Compound, Case, Method, Remark, Result
the reaction Ir(EtCp)(chd)* → Ir(cyclo[C(CHCH3)CHCHCHCH])(chd)* + H* on Ir(111) precovered with 5.0 O per nm², "1.61 nm² cell, chd: 1,3-cyclohexadiene", rev-vdW-DF2, this method missed its lab check on clean surfaces' barriers; an adsorbed state may be short-lived, activation barrier relative to the adsorbed reactant 0.65 eV
surface reaction Al(N(CH₃)₂)Br₂(ads) → Al(N(CH₃)₂)Br(ads) + Br(ads) on aluminum-terminated Al₃Ti(110), -, rev-vdW-DF2, this method missed its lab check, "activation barrier relative to the adsorbed reactant 0.16 eV; Ea,app (from the gas-phase reactant) -2.41 eV"
reaction Sc(cyclo[C(CH2)CHCHCHCH])(MeCp)2* → Sc(MeCp)2* + cyclo[C(CH2)CHCHCHCH]* on Al/Sc-terminated Al3Sc(111), -, optB88-vdW//rev-vdW-DF2, "the same calculation in rev-vdW-DF2 missed its lab check; a bond is so stretched that an adsorbate may be little more than its pieces; the path may rise further; the path may not begin at the reactant's pose; only an estimate, as no saddle converged", activation barrier relative to the adsorbed reactant 0.41 eV
reaction Si(CH3)2(N(C(CH3)(NCH3))(CH3))* → Si(CH3)(N(C(CH3)(NCH3))(CH3))* + CH3* on Cu(111), -, optB88-vdW//rev-vdW-DF2, the same calculation in rev-vdW-DF2 missed its lab check, activation barrier relative to the adsorbed reactant 1.40 eV
"H-transfer step from adsorbed CH₂CNHCH₂ to the Ru(0001) surface, CH₂CNHCH₂* → CH₂CNHCH* + H*", -, RPBE//rev-vdW-DF2, -, activation barrier relative to the adsorbed reactant 0.59 eV
F loss from adsorbed MoF₃ to give MoF₂* and F* on β-Mo₂N(001) with Mo/N termination, -, RPBE//rev-vdW-DF2, -, activation barrier relative to the adsorbed reactant 0.54 eV
"surface reaction Al(CH₃)₂BrCl_ads → Al(CH₃)BrCl_ads + CH₃_ads on Al₃Ta(110), Al termination", -, optB88-vdW//rev-vdW-DF2, "the same calculation in rev-vdW-DF2 missed its lab check; only an estimate, as no saddle converged", activation barrier relative to the adsorbed reactant 0.98 eV
reaction CH3C(CH2)CH2* → tmm* + H* on Si-terminated tetragonal MoSi2(112), tmm: trimethylenemethane, optB88-vdW//rev-vdW-DF2, the same calculation in rev-vdW-DF2 missed its lab check, activation barrier relative to the adsorbed reactant 0.85 eV
the reaction SiF2* → SiF* + F* on Mo(321), -, RPBE//rev-vdW-DF2, -, "activation barrier relative to the adsorbed reactant 0.13 eV; Ea,app (from the gas-phase reactant) -2.26 eV"
surface reaction Co(CH₃C(O)CHC(CH₂)O)(acac)(ads) → Co(acac)(ads) + CH₃C(O)CHC(CH₂)O(ads) on the Co/Si termination of CoSi(100), acac: acetylacetonate, rev-vdW-DF2, this method missed its lab check; DFT didn't follow the whole path, activation barrier relative to the adsorbed reactant 0.97 eV
the reaction Ta(HCl)(NH)Cl* → Ta(NH)Cl* + HCl* on N-terminated ε-TaN(10-11), -, RPBE//rev-vdW-DF2, "only an estimate, as no saddle converged; a reactant or product has no intact minimum", activation barrier relative to the adsorbed reactant 0.50 eV
the reaction Co(Me-amd)* → Co(CH3NC(CH3)NCH2)* + H* on Co/Si-terminated CoSi2(110), "Me-amd: N,N'-dimethylacetamidinate", rev-vdW-DF2, this method missed its lab check, activation barrier relative to the adsorbed reactant 0.80 eV
dissociation of adsorbed CH₂CHCHC into adsorbed CHCHCHC and H on the Al/Ir-terminated IrAl(110) surface, -, RPBE//rev-vdW-DF2, -, activation barrier relative to the adsorbed reactant 0.72 eV
the reaction COOH* → CO* + OH* on Al/Co-terminated CoAl(110), -, optB88-vdW//rev-vdW-DF2, the same calculation in rev-vdW-DF2 missed its lab check, activation barrier relative to the adsorbed reactant 0.45 eV
"F atom transfer from adsorbed SiFCH₃ to the Si-terminated (112) surface of tetragonal WSi₂, leaving SiCH₃*", -, optB88-vdW//rev-vdW-DF2, the same calculation in rev-vdW-DF2 missed its lab check; the surface itself rearranges, activation barrier relative to the adsorbed reactant 0.71 eV
"Cl-transfer step from adsorbed CH₃Cl to the Co(0001) surface, CH₃Cl* → CH₃* + Cl*", -, r2SCAN+rVV10//rev-vdW-DF2, the same calculation in rev-vdW-DF2 missed its lab check, "activation barrier relative to the adsorbed reactant 0.31 eV; Ea,app (from the gas-phase reactant) -0.25 eV"
elementary step *SiHF₂ → *SiHF + *F on the Ni/Si-terminated (010) facet of NiSi in the cell setting with b < a < c, -, RPBE//rev-vdW-DF2, -, activation barrier relative to the adsorbed reactant 0.29 eV
dissociation of adsorbed AlH₂(N(CH₃)₂) into adsorbed AlH₂ and adsorbed N(CH₃)₂ on Al-terminated RuAl(100), -, optB88-vdW//rev-vdW-DF2, the same calculation in rev-vdW-DF2 missed its lab check, "activation barrier relative to the adsorbed reactant 1.11 eV; Ea,app (from the gas-phase reactant) -1.61 eV"
CH₃NH₂(ads) → CH₂NH₂(ads) + H(ads) on Ni-terminated δ-Ni₂Si(100) (axes b < a < c), -, r2SCAN+rVV10//rev-vdW-DF2, the same calculation in rev-vdW-DF2 missed its lab check, "activation barrier relative to the adsorbed reactant 1.02 eV; Ea,app (from the gas-phase reactant) -0.56 eV"
reaction Ta(Cp)* → Ta* + (Cp)* on Si-terminated TaSi2(10-12), -, r2SCAN+rVV10//rev-vdW-DF2, the same calculation in rev-vdW-DF2 missed its lab check; the saddle has no imaginary mode on a rigid slab; DFT didn't follow the whole path; the top lies below the separated reactants or products, activation barrier relative to the adsorbed reactant 2.45 eV
the reaction Rh(hfac)(CO)* → Rh(hfac)* + CO* on Rh(211), hfac: hexafluoroacetylacetonate, optB88-vdW//rev-vdW-DF2, the same calculation in rev-vdW-DF2 missed its lab check, activation barrier relative to the adsorbed reactant 0.12 eV
the reaction W(OH)Cl4* → WOCl4* + H* on W(110), -, r2SCAN+rVV10//rev-vdW-DF2, the same calculation in rev-vdW-DF2 missed its lab check, activation barrier relative to the adsorbed reactant 0.81 eV
elementary step Rh(C₂H₄)₂* → Rh(C₂H₄)* + C₂H₄* on RhAl(110) with mixed Al/Rh termination, -, rev-vdW-DF2, this method missed its lab check, activation barrier relative to the adsorbed reactant 1.01 eV
Si₂Cl₆* dissociation to 2 SiCl₃* on the Si termination of NiSi₂(111), -, r2SCAN+rVV10//rev-vdW-DF2, "the same calculation in rev-vdW-DF2 missed its lab check; a lower path, on which other bonds change too, may exist; only an estimate, as no saddle converged", "activation barrier relative to the adsorbed reactant 1.26 eV; Ea,app (from the gas-phase reactant) 0.75 eV"
the reaction Cu(CH3N(CH3)CH2C(CH3)O)(dmap)* → Cu(dmap)* + CH3N(CH3)CH2C(CH3)O* on Al-terminated θ-CuAl2(001), dmap: 1-dimethylamino-2-propoxide, optB88-vdW//rev-vdW-DF2, the same calculation in rev-vdW-DF2 missed its lab check; a bond is so stretched that an adsorbate may be little more than its pieces; an earlier saddle may be higher, activation barrier relative to the adsorbed reactant 0.51 eV
reaction SiHN(CH3)2* → SiN(CH3)2* + H* on Si-terminated ZrSi2(021) (axes c < a < b), -, r2SCAN+rVV10//rev-vdW-DF2, the same calculation in rev-vdW-DF2 missed its lab check, activation barrier relative to the adsorbed reactant 0.27 eV
dissociation of adsorbed CH₃NH₂ into CH₃NH* and H* on Si-terminated C54 TiSi₂(111), -, optB88-vdW//rev-vdW-DF2, the same calculation in rev-vdW-DF2 missed its lab check, "activation barrier relative to the adsorbed reactant 0.84 eV; Ea,app (from the gas-phase reactant) -0.03 eV"
Pt(CH₃C(O)CHC(CH₂)O)* → Pt* + CH₃C(O)CHC(CH₂)O* on Pt(111), -, optB88-vdW//rev-vdW-DF2, the same calculation in rev-vdW-DF2 missed its lab check, activation barrier relative to the adsorbed reactant 1.00 eV
N(CH₃)₃ transfer from adsorbed AlH(N(CH₃)₃) to the Ni(111) surface (leaving adsorbed AlH), -, r2SCAN+rVV10//rev-vdW-DF2, "the same calculation in rev-vdW-DF2 missed its lab check; only an estimate, as no saddle converged; further bonds break past the saddle", activation barrier relative to the adsorbed reactant 1.25 eV
dissociation of adsorbed Ti(NH)Br into adsorbed TiNBr and H on the N/Ti-terminated TiN(100) surface, -, rev-vdW-DF2, "this method missed its lab check; the barrier may be too low, as DFT didn't follow the whole path; the top lies below the separated reactants or products", activation barrier relative to the adsorbed reactant 0.93 eV